Within rev-vdW-DF2, NH₂ adsorbed on the Pt(111) surface is found to have a shortest bond from adsorbate N to surface Pt of 2.07 Å and a N-H bond length within the adsorbate of 1.02 Å.